First-principles data

In2Ga4P5As (Cm, #8), -2.4% strain applied along the [100] axis by DFT (PBEsol) -> d_max from Ga to its first coordination shell 2.414 Å, mean transverse strain ε_trans 0.613 %
ordered Ga0.75Al0.25N (Pm, #6), -1.5% (001) biaxial strain by DFT (PBEsol) -> d_max from Ga to its first coordination shell 1.952 Å, εzz (z normal to the (001) plane) 1.000 %